Simulation summary

fully H-covered Si(110) (one terminal H per top Si), surface Si atom (bonded to 2 H and 2 Si; 0.2 Å above the adsorbate-free surface's top heavy atom) beside reacted ClF3 (split into Cl (on Si) and 3 × F (on Si)), at a coverage of 0.80/nm² by r2SCAN+rVV10 (remark: other products may be lower) -> distance from Si to its nearest bonded H neighbour 1.48 angstrom, length of the longest silicon–hydrogen bond 1.49 angstrom, d(Si–Si) 2.34 angstrom